First-principles data

compound & method & closest atomic contact across the interface [Å] & interfacial dipole [eV] \\
\hline
NdCd(100)/SnF$_3$(100) & r2SCAN+rVV10 & 2.25 & -1.41 \\
YSe(100)/Th$_2$N$_2$Te(102) & r2SCAN+rVV10 & 2.33 & 0.678 \\
Al(111)/BaAl$_2$O$_4$(10-10), coincidence cell 2 & r2SCAN+rVV10 & 1.88 & 0.669 \\
Ag(111)/B(01-12), coincidence cell 4 & r2SCAN+rVV10 & 2.20 & -0.437 \\
ScAs(100)/hexagonal MoS$_2$(0001) & r2SCAN+rVV10 & 3.20 & -0.209 \\
MoB(001)/AlGaN$_2$(010) [wurtzite (10-10)] & r2SCAN+rVV10 & 1.51 & 0.151 \\
TaB(010)/hexagonal GaN(10-10) & r2SCAN+rVV10 & 2.09 & 0.136 \\
CoPt(100)/GdGaO$_3$(100) & r2SCAN+rVV10 & 1.92 & 0.152 \\
PdTe$_2$(0001)/cubic GeTe(111) & r2SCAN+rVV10 & 2.93 & 0.213 \\
WSi$_2$(101)/hexagonal MoTe$_2$(0001) & r2SCAN+rVV10 & 2.72 & 0.761 \\
SrTl(110)/BP(110) & r2SCAN+rVV10 & 2.62 & -2.13 \\
Sb$_2$Te(0001)/Ga$_2$AsP(100) [zincblende (110)] & r2SCAN+rVV10 & 2.77 & -0.227 \\